First-principles data

r²SCAN + a Boltzmann size-effect model gives γ2′-AuCd (single-crystalline, (011) top surface, I ∥ [100], specularity parameter p = 0 at all surfaces) (remark: not checked against measurements; its bulk resistivity comes from a calculation that missed its lab check) a square-wire resistivity at 295 K (5 nm wide) of 26.0 μΩ cm, a square-wire resistivity at 295 K (10 nm wide) of 16.1 μΩ cm and a square-wire resistivity at 295 K (20 nm wide) of 11.2 μΩ cm.